| compound | symmetry | case | theory | result |
|---|---|---|---|---|
| hexagonal molybdenum mononitride (MoN) | P6$_3$/mmc, No. 194 | +1.5% [0001] uniaxial strain, lateral dimensions fixed | HSE06 hybrid DFT | density of states N(E) averaged over approximately E$_F$ ± 0.2 eV 0.279 states/eV per atom; strain-induced change in total energy 5.563 meV atom⁻¹; σ (uniaxial, tension positive) 11.82 GPa |
| KTlSn2Br6 | R3 | - | r2SCAN meta-GGA | E$_{form}$ -1.20 eV atom⁻¹ |